intermetallic Sr2RhCu (Amm2) by r2SCAN → magnetic moment per atom 0.00 μB per atom
Nb2O3 (niobium oxide) (C2/c), interstitial F atom by r2SCAN (remark: with a doubt in its output, with the framework broken) → binding energy Eb of one inserted F atom 1.93 eV
Hg5Te4S (I-4) by r2SCAN+rVV10 → volume 32.7 Å³/atom
zircon-type ScAsO4 (I41/amd) by r2SCAN → heat of formation -2.47 eV/atom
(021) Bi2O2S surface (Pnnm) by r2SCAN → surface energy 0.47 J m⁻²
Zn4MnIn2Te8 (I-4m2) by r2SCAN+rVV10 → bulk modulus B 40 GPa
Mg26BeSe27 (magnesium beryllium selenide) (Fm-3m) by B3LYP → volume 20.9 Å³/atom
intermetallic Sr3In8Sn3 (Immm) by r2SCAN+rVV10 → bulk modulus B 44 GPa